Simulation summary

formula; symmetry; system; theory; remark; net spin moment [μB per atom]; lab value
FeCoPt₂; Fm3̄m; -; PBEsol; "not the ground state; doubtful"; 1.39; -
Tl2ZnCrF7; Ima2; -; PBE+U; -; 0.27; -
Co; Fm-3m; -; PBE; -; 1.67; saturation moment per atom = 1.75 μB (fcc)
vanadium(IV) oxide; P4₂/mnm; with the lattice vectors of SnO₂; WC; -; 0.33; -
LiTi₃O₆; P3̄m1; -; r²SCAN+rVV10; -; 0.10; -
NbVMo₂S₈; P6̄m2; -; rVV10; -; 0.08; -
manganese dichloride; P3̄m1; with the lattice vectors of NiCl₂; MS2; -; 1.67; -
CrMnP₂; Pnnm; -; LDA; -; 0.09; -
Y2FeAl3; R-3m; -; PBE; -; 0.34; -
Lu₄Mn₃O₁₂; I4/mmm; -; PBE+U; -; 0.47; -
Fe₅NiSnGe; Amm2; -; TPSS; -; 1.48; -
γ-nickel; -; -; PBEsol; -; 0.67; saturation moment per atom = 0.6 μB (bulk)